Simulation summary

amorphous InGaZnO4 of low density (5.24 g/cm³), O atom (bonded to 1 In and 2 Ga; 3.35 Å from the defect) at an O vacancy holding two H (charge +2; as one H on metal and a hydroxyl; the missing O was bonded to 2 Ga and 2 Zn; nearest metals Ga at 1.8 Å, Ga at 1.9 Å, Zn at 2.6 Å, Zn at 3.4 Å and Zn at 3.6 Å) by r²SCAN (remark: such values missed their lab check; a learned potential made the glass; includes a lasting rearrangement of the glass) → quadrupole coupling C_Q of ¹⁷O 5.75 MHz, field-gradient asymmetry η 0.12